{"compound": "HfNiGe2", "space_group": "Pmn21", "system": "(100) surface, 3.9 Å film", "method": "r2SCAN meta-GGA", "surface energy per unit area [J m-2]": 1.20}
{"compound": "tetragonal Cu2 I4 Zn1", "space_group": "I-42m, tetragonal", "system": "(101) surface, 21.3 Å film", "method": "DFT (PBEsol)", "surface energy per unit area [J m-2]": 0.14}
{"compound": "orthorhombic Cu2 S2 Se1 Si1", "space_group": "Imm2, orthorhombic", "system": "(010) surface, 5.5 Å film", "method": "vdW-DF-cx", "remark": "doubtful: it includes the strain energy of another functional's geometry", "surface energy per unit area [J m-2]": 0.58}
{"compound": "tetragonal Bi1 Pd4 Pt4", "space_group": "I4/mmm, tetragonal", "system": "(100) surface, 16.9 Å film", "method": "BEEF-vdW", "remark": "doubtful: it includes the strain energy of another functional's geometry", "surface energy per unit area [J m-2]": 1.56}
{"compound": "tetragonal Cd1 K2 Si1 Te4", "space_group": "I-42m, tetragonal", "system": "(100) surface, 4.2 Å film", "method": "DFT-LDA", "remark": "doubtful: it includes the strain energy of another functional's geometry", "surface energy per unit area [J m-2]": 0.27}
{"compound": "CsCl-type uranium antimonide", "system": "(110) surface, 7.8 Å film", "method": "MACE-MPA-0 (machine-learned potential)", "surface energy per unit area [J m-2]": 0.75}
{"compound": "rhombohedral Au1 Cu2 Sn3", "space_group": "R-3, rhombohedral", "system": "(11-20) surface, 10.9 Å film", "method": "optB88-vdW", "remark": "doubtful: it includes the strain energy of another functional's geometry", "surface energy per unit area [J m-2]": 0.98}
{"compound": "SrPtAgGa2", "space_group": "P4/nmm", "system": "(100) surface, 4.4 Å film", "method": "PET-OMat-S (machine-learned potential)", "surface energy per unit area [J m-2]": 0.66}
{"compound": "orthorhombic Co1 Cu2 Ni3", "space_group": "Pmn2_1, orthorhombic", "system": "(100) surface, 3.7 Å film", "method": "EAM (force field)", "surface energy per unit area [J m-2]": 1.98}
{"compound": "hexagonal Al1 Fe3 Y2", "space_group": "P6_3/mmc, hexagonal", "system": "(10-10) surface, 13.4 Å film", "method": "MACE-MPA-0 (machine-learned potential)", "surface energy per unit area [J m-2]": 1.18}
{"compound": "trigonal C2 N1 Ta1 Zr2", "space_group": "P3m1, trigonal", "system": "(11-20) surface, 9.7 Å film", "method": "SevenNet-0 (machine-learned potential)", "surface energy per unit area [J m-2]": 2.37}
{"compound": "orthorhombic Mg1 Pd4 Pt1", "space_group": "Cmmm, orthorhombic", "system": "(010) surface, 17.4 Å film", "method": "HSE06 hybrid DFT", "remark": "doubtful: it includes the strain energy of another functional's geometry", "surface energy per unit area [J m-2]": 1.45}
{"compound": "triclinic Al1 In1 Se2", "space_group": "P-1, triclinic", "system": "(010) surface, 20.2 Å film", "method": "TM", "remark": "doubtful: it includes the strain energy of another functional's geometry", "surface energy per unit area [J m-2]": 0.23}
{"compound": "tetragonal Hf8 Si1", "space_group": "I4/mmm, tetragonal", "system": "(100) surface, 9.3 Å film", "method": "r2SCAN meta-GGA", "surface energy per unit area [J m-2]": 2.02}
{"compound": "tetragonal Al2 Cu1 Sc3", "space_group": "P4/mmm, tetragonal", "system": "(101) surface, 6.1 Å film", "method": "HSE06 hybrid DFT", "remark": "doubtful: it includes the strain energy of another functional's geometry", "surface energy per unit area [J m-2]": 1.54}
{"compound": "Ba2Sr3Pd", "space_group": "Immm", "system": "(100) surface, 8.8 Å film", "method": "BEEF-vdW", "remark": "doubtful: it includes the strain energy of another functional's geometry", "surface energy per unit area [J m-2]": 0.44}